Calculated properties

In-site Al (Al_In) in cubic Cu₄InMg (F4̄3m) (1 out of 4) was studied in SG4, where its average DOS within approximately ±0.4 eV of the Fermi level equals 0.399 states/eV per atom. A neutral Al monovacancy (V_Al) (4-fold site) in tetragonal Al₃Au₄GeSr₂ (P4̄m2) (40-atom cell, μi = μi(pure element)) was studied in r2SCAN, where its formation energy E_f equals 0.46 eV. A neutral Ge vacancy (4-fold site) in Ba2Cu4SnGe3 (P-4m2) (30-atom cell) was studied in HSE06, where its average DOS within approximately ±0.4 eV of the Fermi level equals 0.425 states/eV per atom. a (110)-oriented cubic AlCu₂Pd surface (F4̄3m) (4.2 Å thick film) was studied in r2SCAN, where its mean nearest-neighbour (NN) spacing equals 2.518 Å, its distance between the top and bottom atomic planes of the slab equals 2.277 Å and its shortest interatomic contact equals 2.503 Å. Within LDA, a neutral Li monovacancy (V_Li) in tetragonal FrLiMgTe₂ (I4̄m2) (25 atoms per supercell) (remark: doubtful) is found to have a net spin magnetization integrated over the cell of 0.009 μB and a largest single-site spin moment (m_max) of 0.001 μB. monoclinic NbSe₄Y (C2/c) was studied in MACE-MPA-0 (machine-learned potential), where its V/N equals 25.2 Å3/atom. Within r2SCAN, rhombohedral MnPdTe₂ (R3m) (remark: doubtful: it includes the strain energy of another functional's geometry) is found to have a ΔEf of -0.39 eV per atom. Within r2SCAN, monoclinic CaO₄W (C2/c) is found to have a calculated largest spacing between adjacent energy levels near the Fermi level of 4.604 eV and a calculated HOMO-LUMO gap of 4.604 eV. A neutral Ag monovacancy (V_Ag) (site 1 of 2) in tetragonal Ag₂AlCuSe₄ (I4̄) (32-atom cell, μi = μi(pure element)) was studied in r2SCAN, where its formation energy E_f equals 1.28 eV. The (100) surface of UCu2Ge2 (I4/mmm) (6.0 Å film) was studied in PBEsol+SOC, where its surface energy per unit area equals 1.79 J m⁻². CaAlSiN3 (P21) was studied in HSE06, where its ΔEf equals -1.39 eV per atom. A neutral Au monovacancy (V_Au) (site 2 of 3) in rhombohedral Au₄Ba₃ (R3̄) (Au-rich limit, 28-atom supercell) was studied in PET-OMAD-S (machine-learned potential), where its formation energy E_f equals 0.54 eV. A neutral Sc-on-Zn antisite defect (Sc_Zn) (site 3 of 3) in tetragonal AgSc₄Zn₅ (P4/mmm) (40-atom cell, μi = μi(pure element)) was studied in PET-OMAD-S (machine-learned potential), where its formation energy E_f equals 1.53 eV. tetragonal Ni₂PdSi₂ (P4/mbm) was studied in r2SCAN, where its ΔEf equals -0.51 eV per atom. a (110)-oriented tetragonal CrTa₃ surface (P4/mmm) (8.9 Å thick film) was studied in HSE06, where its average DOS within approximately ±0.2 eV of the Fermi level equals 0.631 states/eV per atom. a (010)-oriented orthorhombic ordered In₀.₄Ga₀.₂Al₀.₄As surface (Imm2) (6.2 Å thick film) was studied in r²SCAN+D4, where its electron affinity χ equals 4.76 eV. a (001)-oriented orthorhombic La₂Pd₂Pt surface (Immm) (4.0 Å thick film) was studied in r²SCAN+rVV10, where its work function φ equals 2.47 eV. Within LDA, a neutral Cr-on-Al antisite defect (Cr_Al) in hexagonal AlCrN₂Ti₄ (P6̄m2) (32-atom cell, μi = μi(pure element)) (remark: doubtful: it includes the strain energy of another functional's geometry) is found to have a formation energy E_f of 2.25 eV. Ca-site Mg (Mg_Ca) in rhombohedral CaS₂Y (R3̄m) (1 out of 7) was studied in HSE06, where its average DOS within approximately ±0.4 eV of the Fermi level equals 0.292 states/eV per atom. a (100)-oriented monoclinic Pt₃Ti₂Zn surface (C2/m) (12.3 Å thick film) was studied in WC, where its magnetic moment per atom equals 0.07 μB per atom. A neutral Sn monovacancy (V_Sn) (site 4 of 4) in monoclinic ordered SnS₁.₇₅Te₀.₂₅ (Pm) (24-atom cell, μi = μi(pure element)) was studied in OFR2 (remark: doubtful: it includes the strain energy of another functional's geometry), where its formation energy E_f equals 3.41 eV. Within PET-MAD-S 1.6 (machine-learned potential), In-site Re (Re_In) in cubic InNb₃ (Pm3̄n) (1 out of 8) is found to have a ΔE_sub of -0.41 eV. A neutral C monovacancy (V_C) in hexagonal CN₄Nb₃Ti₂ (P6̄m2) (40-atom cell, μi = μi(pure element)) was studied in PBEsol, where its formation energy E_f equals 0.60 eV. a (001)-oriented monoclinic CaGePt surface (P2₁/c) (3.5 Å thick film) was studied in r2SCAN, where its average DOS within approximately ±0.2 eV of the Fermi level equals 0.311 states/eV per atom.